YBi3Ge3Se9S3 (space group R3c)
functional: r²SCAN
shear elastic modulus: 20 GPa
modulus of elasticity: 51 GPa

tetragonal ordered Sn0.75Ge0.25 (space group No. 115)
functional: r²SCAN
shear elastic modulus: 29 GPa
modulus of elasticity: 73 GPa

Zn10Ni3O16 (space group P2/m)
functional: r2SCAN+U
shear elastic modulus: 57 GPa
modulus of elasticity: 153 GPa

rhombohedral ordered PtGe0.75Si0.25Te (space group No. 146)
functional: r2SCAN+rVV10
shear elastic modulus: 78 GPa
modulus of elasticity: 194 GPa

rhombohedral Lu3Mg2N4 (space group No. 166)
functional: PBEsol
shear elastic modulus: 108 GPa
modulus of elasticity: 262 GPa

monoclinic Ca2OCl2 (space group No. 14)
functional: r²SCAN
shear elastic modulus: 17 GPa
modulus of elasticity: 47 GPa

rhombohedral Ca3N (space group No. 167)
functional: r²SCAN
shear elastic modulus: 13 GPa
modulus of elasticity: 33 GPa

tetragonal Mn2FeO3 (space group No. 119)
functional: r2SCAN+U
shear elastic modulus: 25 GPa
modulus of elasticity: 70 GPa

MgZn3Sb8O16 (space group C222)
functional: r2SCAN+rVV10
shear elastic modulus: 18 GPa
modulus of elasticity: 49 GPa

triclinic MgSi2O5 (space group No. 2)
functional: r²SCAN
shear elastic modulus: 40 GPa
modulus of elasticity: 97 GPa

LiCr(TeO3)2 (space group P3)
functional: r2SCAN+U
shear elastic modulus: 39 GPa
modulus of elasticity: 94 GPa

ScPt2Ga4 (space group P63/mmc)
functional: r²SCAN
shear elastic modulus: 29 GPa
modulus of elasticity: 81 GPa